First-principles data

We ran r2SCAN meta-GGA on Y5AuZn2 [I4/mcm] and found that its intensity reflection coefficient at 450 nm is 50 %, its intensity reflection coefficient at 550 nm is 58 %, its intensity reflection coefficient at 633 nm is 63 % and its intensity reflection coefficient at 650 nm is 66 %.
We ran r2SCAN meta-GGA on CaZn9Al2 [I41/amd] and found that its intensity reflection coefficient at 450 nm is 76 %, its intensity reflection coefficient at 550 nm is 75 %, its intensity reflection coefficient at 633 nm is 74 % and its intensity reflection coefficient at 650 nm is 74 %.
When MnRh3Ga4 [P4/mmm] is calculated with r2SCAN meta-GGA, the intensity reflection coefficient at 450 nm is 48 %, the intensity reflection coefficient at 550 nm is 47 %, the intensity reflection coefficient at 633 nm is 50 % and the intensity reflection coefficient at 650 nm is 52 %.
When CaPtZn2Si [Imm2] is calculated with r2SCAN meta-GGA, the intensity reflection coefficient at 450 nm is 49 %, the intensity reflection coefficient at 550 nm is 60 %, the intensity reflection coefficient at 633 nm is 67 % and the intensity reflection coefficient at 650 nm is 67 %.
We ran r2SCAN meta-GGA on Nb4MoSn2Si [I4/mcm] and found that its intensity reflection coefficient at 450 nm is 51 %, its intensity reflection coefficient at 550 nm is 57 %, its intensity reflection coefficient at 633 nm is 57 % and its intensity reflection coefficient at 650 nm is 57 %.
We ran r2SCAN meta-GGA on Ca2CuZn3Ge4 [P-4m2] and found that its intensity reflection coefficient at 450 nm is 51 %, its intensity reflection coefficient at 550 nm is 45 %, its intensity reflection coefficient at 633 nm is 51 % and its intensity reflection coefficient at 650 nm is 52 %.
When Sc3Pd3Ge2Si [P-62m] is calculated with r2SCAN meta-GGA, the intensity reflection coefficient at 450 nm is 42 %, the intensity reflection coefficient at 550 nm is 44 %, the intensity reflection coefficient at 633 nm is 49 % and the intensity reflection coefficient at 650 nm is 48 %.
We ran r2SCAN meta-GGA on Co3Al3Si4 [Im-3m] and found that its intensity reflection coefficient at 450 nm is 41 %, its intensity reflection coefficient at 550 nm is 45 %, its intensity reflection coefficient at 633 nm is 49 % and its intensity reflection coefficient at 650 nm is 49 %.
When CaPtGaSn [Cmc21] is calculated with r2SCAN meta-GGA, the intensity reflection coefficient at 450 nm is 51 %, the intensity reflection coefficient at 550 nm is 49 %, the intensity reflection coefficient at 633 nm is 50 % and the intensity reflection coefficient at 650 nm is 51 %.
When Cu2PdAl [F-43m] is calculated with r2SCAN meta-GGA, the intensity reflection coefficient at 450 nm is 50 %, the intensity reflection coefficient at 550 nm is 61 %, the intensity reflection coefficient at 633 nm is 87 % and the intensity reflection coefficient at 650 nm is 91 %.
We ran r2SCAN+rVV10 on BaScBi [I4/mmm] and found that its intensity reflection coefficient at 450 nm is 37 %, its intensity reflection coefficient at 550 nm is 38 %, its intensity reflection coefficient at 633 nm is 37 % and its intensity reflection coefficient at 650 nm is 35 %.
We ran r2SCAN+rVV10 on Sr2CaLaSe4 [P2/m] and found that its intensity reflection coefficient at 450 nm is 14 %, its intensity reflection coefficient at 550 nm is 10 %, its intensity reflection coefficient at 633 nm is 7 % and its intensity reflection coefficient at 650 nm is 7 %.
When Ti2Ni2In [P4_2/mnm] is calculated with r2SCAN meta-GGA, the intensity reflection coefficient at 450 nm is 54 %, the intensity reflection coefficient at 550 nm is 56 %, the intensity reflection coefficient at 633 nm is 62 % and the intensity reflection coefficient at 650 nm is 62 %.
We ran r2SCAN meta-GGA on RhIn5 [Pmma] and found that its intensity reflection coefficient at 450 nm is 67 %, its intensity reflection coefficient at 550 nm is 69 %, its intensity reflection coefficient at 633 nm is 71 % and its intensity reflection coefficient at 650 nm is 71 %.
When BaLaPt8B2 [P6/mmm] is calculated with r2SCAN meta-GGA, the intensity reflection coefficient at 450 nm is 52 %, the intensity reflection coefficient at 550 nm is 53 %, the intensity reflection coefficient at 633 nm is 53 % and the intensity reflection coefficient at 650 nm is 53 %.
We ran r2SCAN meta-GGA on Rh2TaSi [Cmcm] and found that its intensity reflection coefficient at 450 nm is 54 %, its intensity reflection coefficient at 550 nm is 55 %, its intensity reflection coefficient at 633 nm is 58 % and its intensity reflection coefficient at 650 nm is 57 %.